- LiHg2 [P6/mmm]: DFT-r2SCAN decomposition energy (negative if stable) 35 meV/atom, density of states at the Fermi level 0.30 per eV per atom
- LaThB2N2 [Amm2]: DFT-r2SCAN decomposition energy (negative if stable) 39 meV/atom, density of states at the Fermi level 0.19 per eV per atom
- SrHf(BO3)2 [R-3]: DFT-r2SCAN decomposition energy (negative if stable) -14 meV/atom
- NiSiP4 [P2/m]: DFT-r2SCAN decomposition energy (negative if stable) 48 meV/atom, density of states at the Fermi level 0.24 per eV per atom
- LiCd2Br2Cl3 [P3m1]: r²SCAN+D4 decomposition energy (negative if stable) 36 meV/atom
- niobium rhenium oxide NbReO6 [I4]: r²SCAN+rVV10 decomposition energy (negative if stable) 22 meV/atom
- ZrNiAl-type LaPdSn: DFT-r2SCAN decomposition energy (negative if stable) -46 meV/atom, density of states at the Fermi level 0.24 per eV per atom
- lanthanum gold oxide LaAuO3 [Pnma]: DFT-r2SCAN decomposition energy (negative if stable) 96 meV/atom
- calcium copper zirconium nitride Ca3CuZr2N4 [R3m]: r²SCAN+rVV10 decomposition energy (negative if stable) 115 meV/atom, density of states at the Fermi level 0.23 per eV per atom
- Hf2NbIn [P4/mmm]: r²SCAN+rVV10 decomposition energy (negative if stable) -11 meV/atom, density of states at the Fermi level 0.83 per eV per atom
- LiNiAl5 [P4/mmm]: DFT-r2SCAN decomposition energy (negative if stable) 10 meV/atom, density of states at the Fermi level 0.29 per eV per atom
- zirconium titanium antimonide ZrTiSb [P4/nmm]: r²SCAN+rVV10 decomposition energy (negative if stable) -53 meV/atom, density of states at the Fermi level 0.65 per eV per atom